Crystal  Space group  Functional  Result
monoclinic Sr₅AgO₆  C2/m  DFT-r2SCAN  electron density of states mass 26 m_e; effective density of conduction states at 300 K 3.3e+21 per cm³; distance to the next conduction band of its spin 2.63 eV; hole mass 1.9 m_e; hole density of states mass 9.6 m_e; effective density of valence states at 300 K 7.5e+20 per cm³
orthorhombic Fr₄IBr₃  Cmmm  r²SCAN+rVV10  electron density of states mass 0.33 m_e; effective density of conduction states at 300 K 4.8e+18 per cm³; distance to the next conduction band 0.82 eV; hole mass 4.2 m_e; hole density of states mass 6.4 m_e; effective density of valence states at 300 K 4.1e+20 per cm³
tetragonal LaGaO₂S  P4mm  DFT-r2SCAN  electron density of states mass 0.25 m_e; effective density of conduction states at 300 K 3.1e+18 per cm³; distance to the next conduction band 1.87 eV; hole mass 1.6 m_e; hole density of states mass 4.4 m_e; effective density of valence states at 300 K 2.3e+20 per cm³
monoclinic K₃Ba₂UO₆  C2/m  r²SCAN+U  electron density of states mass 4.1 m_e; effective density of conduction states at 300 K 2e+20 per cm³; distance to the next conduction band of its spin 0.16 eV; distance to the conduction bottom of the other spin 0.13 eV; hole density of states mass 18 m_e; effective density of valence states at 300 K 1.9e+21 per cm³
Cd2PtPuO6  C2/m  DFT-r2SCAN  electron density of states mass 21 m_e; effective density of conduction states at 300 K 2.4e+21 per cm³; distance to the next conduction band of its spin 0.11 eV; hole mass 2.6 m_e; hole density of states mass 6.4 m_e; effective density of valence states at 300 K 4e+20 per cm³
orthorhombic Ce₂O(PO₄)₂  Cmce  DFT-r2SCAN  electron density of states mass 30 m_e; effective density of conduction states at 300 K 4.1e+21 per cm³; distance to the next conduction band 0.00 eV; hole mass 5.3 m_e; hole density of states mass 12 m_e; effective density of valence states at 300 K 1.1e+21 per cm³
monoclinic Na₄CuPd₃O₈  C2/m  DFT-r2SCAN  electron density of states mass 4.0 m_e; effective density of conduction states at 300 K 2e+20 per cm³; distance to the next conduction band of its spin 0.00 eV; hole mass 3.1 m_e; hole density of states mass 4.1 m_e; effective density of valence states at 300 K 2e+20 per cm³
rhombohedral Ca₂Mg(BO₃)₂  R3̄m  DFT-r2SCAN  electron density of states mass 0.63 m_e; effective density of conduction states at 300 K 1.3e+19 per cm³; distance to the next conduction band 0.57 eV; hole mass 1.2 m_e; hole density of states mass 1.6 m_e; effective density of valence states at 300 K 4.9e+19 per cm³
Ca2CuNSe  P4/mmm  DFT-r2SCAN  electron density of states mass 0.49 m_e; effective density of conduction states at 300 K 8.7e+18 per cm³; distance to the next conduction band 1.27 eV; hole mass 0.96 m_e; hole density of states mass 2.0 m_e; effective density of valence states at 300 K 7e+19 per cm³
rhombohedral SrGa₂Br₆  R3  r²SCAN+rVV10  electron density of states mass 1.3 m_e; effective density of conduction states at 300 K 3.8e+19 per cm³; distance to the next conduction band 1.03 eV; hole mass 3.4 m_e; hole density of states mass 10 m_e; effective density of valence states at 300 K 8.5e+20 per cm³
hexagonal AlPO₄ (aluminium orthophosphate)  P6₂22  DFT-r2SCAN  electron density of states mass 0.54 m_e; effective density of conduction states at 300 K 1e+19 per cm³; distance to the next conduction band 1.10 eV; hole mass 5.2 m_e; hole density of states mass 13 m_e; effective density of valence states at 300 K 1.1e+21 per cm³
monoclinic Sc₃O₃N  P2₁/m  DFT-r2SCAN  electron density of states mass 1.3 m_e; effective density of conduction states at 300 K 3.8e+19 per cm³; distance to the next conduction band 0.76 eV; hole mass 1.5 m_e; hole density of states mass 3.2 m_e; effective density of valence states at 300 K 1.4e+20 per cm³
trigonal Zn₄Ta₂O₉  P3̄c1  DFT-r2SCAN  electron density of states mass 0.56 m_e; effective density of conduction states at 300 K 1.1e+19 per cm³; distance to the next conduction band 0.24 eV; hole mass 1.7 m_e; hole density of states mass 2.7 m_e; effective density of valence states at 300 K 1.1e+20 per cm³
triclinic C₆H₁₂MnN₈O₄  P1̄  r²SCAN+rVV10  electron density of states mass 3.6 m_e; effective density of conduction states at 300 K 1.7e+20 per cm³; distance to the next conduction band of its spin 0.09 eV; hole mass 9.2 m_e; hole density of states mass 5.6 m_e; effective density of valence states at 300 K 3.3e+20 per cm³
rhombohedral SrPuBr₄  R3̄m  r²SCAN+rVV10  electron density of states mass 0.70 m_e; effective density of conduction states at 300 K 1.5e+19 per cm³; distance to the next conduction band of its spin 0.48 eV; distance to the conduction bottom of the other spin 0.45 eV; hole mass 7.7 m_e; hole density of states mass 6.1 m_e
YAlGeO5  Pbam  DFT-r2SCAN  electron density of states mass 0.51 m_e; effective density of conduction states at 300 K 9e+18 per cm³; distance to the next conduction band 0.46 eV; hole mass 6.1 m_e; hole density of states mass 12 m_e; effective density of valence states at 300 K 1e+21 per cm³
orthorhombic Sr₃Al₂As₄  Pnnm  r²SCAN+rVV10  electron density of states mass 0.71 m_e; effective density of conduction states at 300 K 1.5e+19 per cm³; distance to the next conduction band 0.00 eV; hole mass 0.47 m_e; hole density of states mass 1.3 m_e; effective density of valence states at 300 K 3.9e+19 per cm³
TbTmSi2O7  C2  DFT-r2SCAN  electron density of states mass 0.52 m_e; effective density of conduction states at 300 K 9.4e+18 per cm³; distance to the next conduction band 1.10 eV; hole mass 3.1 m_e; hole density of states mass 4.2 m_e; effective density of valence states at 300 K 2.1e+20 per cm³
NaSrSb  P-62m  r²SCAN+rVV10  electron density of states mass 0.41 m_e; effective density of conduction states at 300 K 6.5e+18 per cm³; distance to the next conduction band 0.33 eV; hole mass 0.52 m_e; hole density of states mass 0.70 m_e; effective density of valence states at 300 K 1.5e+19 per cm³
TlGd(SeO4)2  P-3m1  DFT-r2SCAN  electron density of states mass 0.62 m_e; effective density of conduction states at 300 K 1.2e+19 per cm³; distance to the next conduction band of its spin 1.18 eV; distance to the conduction bottom of the other spin 0.14 eV; hole mass 12 m_e; hole density of states mass 18 m_e
rhombohedral K₃Ag₃MgBr₈  R3̄m  r²SCAN+rVV10  electron density of states mass 0.33 m_e; effective density of conduction states at 300 K 4.7e+18 per cm³; distance to the next conduction band 1.32 eV; hole mass 2.6 m_e; hole density of states mass 6.1 m_e; effective density of valence states at 300 K 3.7e+20 per cm³
orthorhombic KB₃N₂H₁₂  Cmcm  DFT-r2SCAN  electron density of states mass 0.84 m_e; effective density of conduction states at 300 K 1.9e+19 per cm³; distance to the next conduction band 0.00 eV; hole mass 2.0 m_e; hole density of states mass 2.8 m_e; effective density of valence states at 300 K 1.2e+20 per cm³
monoclinic Ca₃ZnCoO₆  C2/c  r²SCAN+U  electron density of states mass 9.1 m_e; effective density of conduction states at 300 K 6.9e+20 per cm³; distance to the next conduction band of its spin 0.43 eV; hole mass 3.4 m_e; hole density of states mass 6.5 m_e; effective density of valence states at 300 K 4.1e+20 per cm³
TlBaVF6  P3m1  r²SCAN+U  electron density of states mass 13 m_e; effective density of conduction states at 300 K 1.1e+21 per cm³; distance to the next conduction band of its spin 1.88 eV; distance to the conduction bottom of the other spin 1.18 eV; hole mass 22 m_e; hole density of states mass 19 m_e